{"formula": "BSF", "sg": "P2₁/m, #11", "case": "bromine atom occupying a sulfur lattice site (BrS), 1 out of 16", "xc": "rev-vdW-DF2", "remark": "doubtful: it includes the strain energy of another functional's geometry", "substitution energy E_sub [eV]": 2.13}
{"formula": "CaSc2Pt3", "sg": "P4/mmm", "xc": "GGA-PBEsol", "atomic volume [Å3/atom]": 18.4}
{"formula": "AuAgCu₂", "sg": "Pmmm, #47", "xc": "HSE06 hybrid DFT", "theoretical bandgap [eV]": 0.00}
{"formula": "L12 VIr₃(311) slab", "case": "5.7 Å thin film", "xc": "HSE06 hybrid DFT", "remark": "doubtful: it includes the strain energy of another functional's geometry", "E_surf [J/m^2]": 3.66}
{"formula": "WMoSe₂Te₂", "sg": "Cm, #8", "xc": "MACE-MPA-0+D3(BJ) (machine-learned potential)", "atomic volume [Å3/atom]": 22.7}
{"formula": "GeCr₂VSe₂S₄", "sg": "P1, #1", "xc": "r2SCAN meta-GGA", "remark": "doubtful: it includes the strain energy of another functional's geometry", "ΔEf [eV per atom]": -0.75}
{"formula": "SrO₂ (strontium peroxide)", "sg": "Cmcm, #63", "case": "sodium atom occupying a strontium lattice site (NaSr), 1 out of 16", "xc": "GGA-PBEsol", "total spin moment per cell [μ_B]": 0.961, "max. atomic spin moment ms [μ_B]": 0.098}
{"formula": "Fe2CoAl", "sg": "F-43m", "xc": "PET-OMat-S (machine-learned potential)", "compression modulus [GPa]": 186}
{"formula": "BaMgCu₂Si₂", "sg": "P3̄m1, #164", "xc": "DFT-LDA", "density of states N(E) averaged over approximately EF ± 0.4 eV [states/eV per atom]": 0.459}
{"formula": "Sc₂NiAl₄Si₂", "case": "thin film exposing the (001) face, roughly 9 angstroms thick, using the ordered phase's crystallographic axes, outermost scandium atoms replaced by lutetium", "xc": "GGA-PBEsol", "density of states N(E) averaged over approximately EF ± 0.2 eV [states/eV per atom]": 0.550}
{"formula": "RbMnVCl₆(112̄0) slab", "sg": "P312, #149", "case": "12.6 Å thin film", "xc": "r2SCAN meta-GGA", "IP [eV]": 6.33}
{"formula": "CaMg₅Al₂", "sg": "C2/m, #12", "xc": "HSE06 hybrid DFT", "theoretical bandgap [eV]": 0.00}
{"formula": "ZnMoO₄ (zinc molybdate)", "sg": "P2/c, #13", "case": "rhenium atom occupying a zinc lattice site (ReZn), 1 out of 4", "xc": "r2SCAN+D3(BJ)", "total spin moment per cell [μ_B]": 1}
{"formula": "TiVRhGa", "sg": "F-43m", "case": "Cu substituting for Rh, 1 in 8", "xc": "r2SCAN meta-GGA", "total spin moment per cell [μ_B]": 26, "max. atomic spin moment ms [μ_B]": 2.486}
{"formula": "BaLa₂RuO₆", "sg": "R3̄, #148", "xc": "HISS", "theoretical energy gap between occupied and unoccupied states [eV]": 3.176, "max. atomic spin moment ms [μ_B]": 1.458}
{"formula": "zinc blende ZnSe", "case": "cadmium atom occupying a zinc lattice site (CdZn), 1 out of 27", "xc": "r2SCAN meta-GGA", "lattice parameter a [Å]": 5.683, "⟨dNN⟩ (dopant site, 4-fold coordination) [Å]": 2.606, "change in average atomic volume [%]": 0.925}